C6H11NO5 (P1, #1), ε_[010] = +1.5%, uniaxial by r2SCAN+D3(BJ) → strain energy 0.234 meV atom⁻¹, uniaxial stress (+ tensile, − compressive) 0.567 GPa
Au4 Cu3 In1 (I4/mmm, #139), ε_[100] = +2.4%, uniaxial by PBEsol (remark: doubtful) → strain energy 0.987 meV atom⁻¹
In4Al3NAs6 (R3m), +4.5% biaxial strain in the (0001) plane, other dimensions held by PBEsol → strain energy 42.47 meV atom⁻¹, ⟨σ∥⟩ (tension positive) 5.764 GPa
Ir2 P2 Sr1 (I4/mmm, #139), ε_[110] = -1.5%, uniaxial by PET-MAD-S 1.6 (machine-learned potential) → strain energy 3.303 meV atom⁻¹, uniaxial stress (+ tensile, − compressive) -3.834 GPa